formula & space group & functional & remark & excess enthalpy over a mechanical mixture of P4/mmm HfTi2InC and P4/mmm HfV2InC [meV/atom] \\
\hline
Hf2TiV3In2C2 & Fmmm & r2SCAN+SOC & doubtful: the cell and its end members may not have kept one structure & -3.122 \\
Hf2Ti3VIn2C2 & Fmmm & SevenNet-0 (machine-learned potential) & doubtful: the cell and its end members may not have kept one structure & 3.839 \\